Computed values

With TASK, we obtain for CdBeS2 in I-42d a calculated excess of the least direct gap over the band gap in TASK of 0.00 eV.
Calculations on Y<sub>5</sub>Ge<sub>4</sub> (yttrium germanide) in No. 64 with r2SCAN meta-GGA yield a density of 5.57 g/cm³, an energy above competing phases of 10 meV/atom, a cohesive energy of 5.01 eV/atom and a states at Fermi level of 0.43 per eV per atom.